| Compound | Theory | Remark | Barrier height from the separately adsorbed reactants [eV] |
|---|---|---|---|
| step in which adsorbed CHCCHCHCCH and adsorbed O react to give adsorbed CHCCHCHCC and adsorbed OH on Mo(111) | rev-vdW-DF2 | this method missed its lab check | 1.26 |
| reaction Ti(NH)Cl* + H* → Ti(NH)* + HCl* on the N/Ti-terminated TiN(100) surface | RPBE//rev-vdW-DF2 | the saddle is only one stage's, and another may be higher; freeing the products takes more than this barrier; a lower minimum lies just before the saddle; DFT didn't follow the whole path; a reactant or product has no intact minimum | 2.31 |